Computed values

DFT-LDA gives 1L-Ga2S3 (α-In2Se3 type) (at -4% biaxial strain, uniform polarization reversal at fixed lattice) (remark: not checked against measurements) a switching barrier of 56.76 meV per 5-atom cell.
DFT (r2SCAN) gives 1L-Ga2Se3 (α-In2Se3 type) (at +1% biaxial strain, uniform polarization reversal at fixed lattice) (remark: not checked against measurements) a switching barrier of 22.13 meV per 5-atom cell.
DFT (r2SCAN) gives an α-In2Se3-type monolayer of In2S3 (at +2% biaxial strain, uniform polarization reversal at fixed lattice) (remark: not checked against measurements) a switching barrier of 74.84 meV per 5-atom cell.
DFT (r2SCAN) gives single-layer α-In2Se3 (at -4% biaxial strain, uniform polarization reversal at fixed lattice) (remark: not checked against measurements) a switching barrier of 20.66 meV per 5-atom cell.